Simulation summary

| Compound | Symmetry | Case | Method | Result |
|---|---|---|---|---|
| InGaZnO4 | #10 | Re incorporated on the Ga sublattice, Ga/Zn row ordering, q = +3, S = 1/2, near-Cs symmetry | DD-PBE0 on HSE06 geometries | net spin on all the Ga atoms 0.01 electrons; net spin on all the In atoms 0.01 electrons; net spin on all the O atoms 0.30 electrons; net spin on all the Re atoms 0.68 electrons; net spin on all the Zn atoms 0.00 electrons |
| monoclinic Ga2O3 | - | Ge incorporated on the Ga sublattice neighboring a Ga vacancy, charge 0, spin 1, on the Ga site with 4 O at a mean 1.84 Å and the Ga site with 4 O at a mean 1.84 Å, about C2h symmetry | r²SCAN on HSE06 geometries | net spin on all the Ga atoms -0.04 electrons; net spin on all the Ge atoms 0.00 electrons; net spin on all the O atoms 2.04 electrons |